First-principles data

Calculations on a Zn atom (in C2H5Zn; bonded to C, and to N of the surface) of the adsorbed product of the step ZnEt2 → ZnEt* + Et* on pristine AlN (101̄0) facet (coverage 1.08 per nm²) with r2SCAN+rVV10 (remark: the product may have lower forms) yield a bond length d(Zn-C) of 1.93 Å, a Zn–N bond length to the surface of 1.87 Å and a height relative to the topmost heavy atom of the surface before adsorption of 1.7 Å.